DFT results

When tetragonal Ti2Rh (I4/mmm) ((001) biaxial strain, ε = -2.4%) is calculated with r²SCAN (remark: doubtful: the average over energy may be far from the value at the Fermi level itself, and can even change the other way), the density of states within about 0.2 eV of the Fermi level is 0.415 states/eV per atom.
When cubic ordered Hf0.5Zr0.5Mo (Fm-3m) (lattice fixed to that of HfTaMo2) is calculated with GGA-PBEsol (remark: doubtful), the resistivity at 300 K is 24.6 μΩ cm.
When KHfF5 (Immm) is calculated with GGA-PBEsol (remark: doubtful), the mean electron effective mass is 2.40 electron masses.
When monoclinic BeZn3Se4 (Pm) is calculated with DSH, the calculated band gap is 3.50 eV.
We ran GGA-PBEsol on monoclinic Sr4GeTeI2 (P2/m) (remark: doubtful: the gap is so narrow that the bands may be crossed or inverted) and found that its calculated smallest direct gap is 0.016 eV.
When hexagonal LaSiAl (P6_3/mmc) is calculated with optPBE-vdW, the calculated band gap is 0.00 eV.
We ran HSE06 on Cd2HgZnSe2S2 (Pmm2) and found that its calculated band gap is 1.37 eV.
When LaNiCuSi (P-6m2) is calculated with r²SCAN, the formation energy is -0.53 eV per atom.